a-InGaZnO₄ at a low density of 5.24 g/cm³, Ga atom (neighbours O at 1.79, 1.82 and 1.82 Å; nearest metal Ga at 3.27 Å; 1.83 Å from the defect) at an O vacancy (charge +1; the missing O was bonded to 2 Ga and 1 Zn; nearest metals Ga at 1.7 Å, Ga at 1.8 Å, Zn at 3.3 Å, Ga at 3.9 Å and In at 3.9 Å) | LAK on r2SCAN geometries (remark: not checked against measurements; a learned potential made the glass; the isotropic part lacks core polarization; this form is never the stable one in HSE06) | Ga-69 isotropic HFCC 291 MHz | ⁶⁹Ga principal hyperfine coupling (smallest in magnitude) 262 MHz | principal value of A(⁶⁹Ga) with the second-largest magnitude 263 MHz | principal value of A(⁶⁹Ga) with the largest magnitude 347 MHz